Sr3Ac2N4 (space group C2/m) by r²SCAN => orbital-resolved DOS at E_F for Sr 4d (eV⁻¹ per Sr atom) 0.054, orbital-resolved DOS at E_F for Ac 6d (eV⁻¹ per Ac atom) 0.048, orbital-resolved DOS at E_F for Ac 5f (eV⁻¹ per Ac atom) 0.021, orbital-resolved DOS at E_F for N 2p (eV⁻¹ per N atom) 0.29
CaAg3O4 (space group Pm-3n) by r²SCAN => modulus of elasticity in shear 26.4 GPa, E-modulus 74.4 GPa, transverse contraction ratio 0.41, calculated density 6.64 g/cm³, bulk modulus B 136 GPa, universal anisotropic index 1.4